* W$_{3}$Mo$_{2}$CrN$_{6}$ (space group C2/m, monoclinic), +2.4% biaxial strain in the (001) plane: r²SCAN+rVV10 net moment 0.2 μB/atom
* wolframite nickel tungstate, +1% uniaxial strain along [100]: r2SCAN (remark: not the ground state) net moment 0.3 μB/atom
* PdNi$_{2}$ (space group P$\bar{3}$m1, trigonal), -1% uniaxial strain along [0001]: PBEsol (remark: doubtful: the run may have ended in a false, metastable or unconverged electronic or spin state) net moment 0.0 μB/atom
* CuAu-I-type platinum manganese, +1% biaxial strain in the (001) plane: PBEsol net moment 0.0 μB/atom